Simulation summary

[DFT (PBEsol)] ordered W0.75Mo0.25Si2 (space group No. 10), In atom occupying a Si lattice site (site 1 of 4), 12.5% In substitution: lattice parameter a = 4.627 Å, cell parameter along the b axis = 4.561 Å, c-axis length = 8.003 Å, avg. dopant–NN distance (10 neighbors) = 2.721 Å, relative change in volume per atom = 5.502 %